Nb2Cr3Co (R-3m, no. 166) was studied in PBEsol, where its lattice constant a equals 4.722 Å and its lattice constant c equals 12.25 Å.
ordered In0.5GaAl0.5O3 (R-3, no. 148) was studied in HSE06, where its lattice constant a equals 5.156 Å, its lattice constant c equals 13.64 Å, its density equals 5.982 g/cm³, its mean distance to the nearest neighbour equals 1.928 Å and its shortest distance between two atoms equals 1.899 Å.
Within PBEsol, chromium-site molybdenum (MoCr) in Cr2Pt9Cu (P4/mmm, no. 123) (1 in 8) is found to have a lattice constant a of 3.862 Å, a lattice constant c of 11.55 Å, a mean distance from the doped site to its 12 nearest neighbours of 2.725 Å and a change in volume per atom of 0.478 %.
Within r2SCAN, oxygen-site germanium (GeO) (site 1 of 3) in Ta2O5 (Pmmn, no. 59) (10% Ge) is found to have a lattice constant a of 3.772 Å, a lattice constant b of 14.68 Å, a lattice constant c of 3.852 Å, a mean distance from the doped site to its 2 nearest neighbours of 2.635 Å and a change in volume per atom of 10.30 %.